Computed values

HfTi3N4 (P4/mmm, No. 123) / PET-OMAD-S (machine-learned potential) / formation energy: -1.9 eV/atom
Y2Sc3N5 (Immm), (010) surface, 9.4 Å film / PBE / E_vac − E_VBM: 3.3 eV
Al3InS6 (R3, No. 146) / PBEsol / v_L (polycrystal): 6.653 km s⁻¹ / shear sound speed (polycrystalline): 3.593 km s⁻¹ / elastic-constant Debye temperature T_D: 454.0 K
GeSi5N8 (I-4, No. 82), Al(Si) (site 2 of 2), 20% Al doping / r2SCAN / cell parameter a: 6.541 Å / lattice constant c: 6.628 Å / mean distance between the dopant and its 4 nearest neighbours: 1.855 Å / lattice volume change on a per-atom basis: 3.102 %
PtNi2CuAl6 (P3m1, No. 156) / r2SCAN+rVV10 / DOS within ~0.4 eV of E_F: 0.209 states/eV per atom
HfZrO4 (Pmmn, No. 59) / PBE (remark: doubtful: it includes the strain energy of another functional's geometry) / formation energy: -3.5 eV/atom
WSiC2 (P63mc, No. 186), Nb(W), 1 out of 8 / optB86b-vdW (remark: doubtful: it includes the strain energy of another functional's geometry) / substitution energy: -0.7 eV
Li4Ga2AlInO8 (C2) / HSE06 (remark: doubtful: it includes the strain energy of another functional's geometry) / mixing enthalpy with respect to C2221 Li2GaAlO4 and C2221 Li2GaInO4: 8.786 meV atom⁻¹
KAgIn2Se4 (I-4) / WC / theoretical bandgap: 0.5 eV
CdZn5S6 (P3m1, No. 156), V(Zn)× (site 3 of 5), 36-atom supercell, referenced to the pure elements / PBE+D3 (remark: doubtful: it includes the strain energy of another functional's geometry) / formation energy: 4.0 eV
Li3Cl2Br (P3m1, No. 156), Cl(Br)× (site 1 of 2), supercell of 36 atoms / PBE / mean outward relaxation of the nearest neighbours around the defect: -0.128 Å / maximum atomic displacement in the host lattice: 0.148 Å
PtNiGeSi (Pmn21), (100) surface, 7.0 Å film / PBEsol / DOS within ~0.2 eV of E_F: 0.471 states/eV per atom
ilmenite CdSnO3 (R-3, No. 148), V(Sn)×, 40-atom supercell, referenced to the pure elements / LDA / formation energy: 11.5 eV
MoCrSi2 (P21, No. 4), (001) facet, 9.4 Å thick / LDA (remark: doubtful: it includes the strain energy of another functional's geometry) / specific surface energy: 2.6 J/m2
ScAgGe (P31m, No. 157), Al(Ge) (next to 6 Ag and 3 Sc), 1 out of 18 / r2SCAN+D3(BJ)-ATM / DOS within ~0.4 eV of E_F: 0.229 states/eV per atom
Al2AsSb (R3m), (11-20) surface, 6.3 Å film / optB88-vdW (remark: doubtful: it includes the strain energy of another functional's geometry) / specific surface energy: 0.8 J/m2
Mg4SiGe (P4/mmm, No. 123), Bi(Mg), 1 out of 16 / PBEsol (remark: doubtful: it includes the strain energy of another functional's geometry) / substitution energy: 1.6 eV
MoRe (R-3m, No. 166), (10-10) facet, 4.0 Å thick / PBE / specific surface energy: 2.9 J/m2
GeSb2Se2Te2 (R3m, No. 160) / HSE06 (remark: doubtful: the gap is so narrow that the bands may be crossed or inverted) / theoretical bandgap: 0.1 eV
Au2In3Sn (R3m, No. 160), In(i)×, 24-atom supercell, referenced to the pure elements / PET-OMAD-S (machine-learned potential) / formation energy: 1.6 eV
Ru2Cl3Br3 (Amm2, No. 38), Pt(Ru), 1 out of 8 / rVV10 (remark: doubtful) / DOS within ~0.4 eV of E_F: 0.584 states/eV per atom
ScGaO3 (R3c), W substituting for Ga, 1 in 8 / PBE (remark: doubtful) / maximum atom-resolved spin moment: 1.921 Bohr magnetons
SnO (Pmn21, No. 31), H(i)×, Sn-rich chemical potentials, 32 atoms per supercell, biaxial ε_∥ = +2.4% in (010) / r2SCAN (remark: doubtful: it includes the strain energy of another functional's geometry) / formation energy: 1.1 eV
Cd4TeSe2S (P-42m) / r2SCAN / hole effective mass (harmonic mean over directions): 0.235 m₀
CoPt3Ni2 (P4/mmm, No. 123) / PBE / DOS within ~0.4 eV of E_F: 1.307 states/eV per atom / spin polarisation in the vicinity of the Fermi level: -41.61 % / maximum atom-resolved spin moment: 1.929 Bohr magnetons
AgIn (Pm, No. 6), Cd(Ag) (next to 6 Ag and 6 In), 10% Cd doping / r2SCAN / DOS within ~0.4 eV of E_F: 0.314 states/eV per atom
PbSi2C3 (Imm2, No. 44), (100) facet, 9.8 Å thick / HSE06 / theoretical E_g (direct): 1.318 eV
TiTaVMoSi8 (Pmm2, No. 25) / PBE / V/N: 14 Å^3/atom
NbO (Pm-3m), (110) surface, 9.9 Å film / PBEsol / workfunction: 3.2 eV
c-Si, (111) facet, 6.3 Å thick hydrogen-passivated film / HSE06 / electron affinity: 3.2 eV
InGa4N5 (R3m, No. 160), V(Ga)× (site 4 of 4), 30-atom supercell, referenced to the pure elements / MACE-MPA-0 (machine-learned potential) / formation energy: 6.6 eV
willemite-II Si3N4, Ge(N), 1 out of 16 / SCAN / net μ_spin per cell: 1 Bohr magnetons / maximum atom-resolved spin moment: 0.312 Bohr magnetons